Calculated properties

DFT-PBEsol gives intermetallic Ta4Pd4AgAu3 (C2) a mean distance from the Ta site to its 12 nearest neighbours of 2.823 Å.